{"compound": "tetragonal perovskite PbVO3", "method": "r2SCAN+U", "density [g/cm³]": 7.42, "energy above competing phases [meV/atom]": 15}
{"compound": "Zr4O", "space_group": "R-3", "method": "PBEsol", "density [g/cm³]": 6.84, "energy above competing phases [meV/atom]": 0, "states at Fermi level [per eV per atom]": 0.43}